r2SCAN+rVV10 predicts that PbInBr2Cl [Cmcm] has a formation energy of -1.0 eV/atom. DFT (r2SCAN) predicts that SrGa2Sb2O7 [#155] has a formation energy of -2.0 eV/atom.